First-principles data

tetragonal Br4 Cu1 K1 Rb1 [I-4m2] / DFT-PBEsol / net moment: 0.1 μB/atom